| crystal | method | result |
|---|---|---|
| gas-phase ligand exchange between AlHF$_2$ and BH$_3$ to form AlH$_2$F and BH$_2$F | ωB97X-D3(BJ) | length of the new aluminum–hydrogen bond in the first reaction product 1.58 Å; first-product Mayer bond order for the newly created Al–H bond 0.96; Al Hirshfeld charge (first product) 0.61 e; r(B–F) for the bond formed in the second product 1.32 Å; Mayer bond index for the B-F bond formed in the second product 1.21; Hirshfeld charge at the B center of the second product 0.26 e |
| gas-phase ligand exchange AlH(CH3CH(CH3)O)(CH3) + BH3 → AlH2(CH3CH(CH3)O) + BH2CH3 | ωB97X-D3(BJ) | length of the new aluminum–hydrogen bond in the first reaction product 1.58 Å; first-product Mayer bond order for the newly created Al–H bond 0.96; Al Hirshfeld charge (first product) 0.55 e; r(B–C) for the bond formed in the second product 1.56 Å; Mayer bond index for the B-C bond formed in the second product 1.16; Hirshfeld charge at the B center of the second product 0.18 e |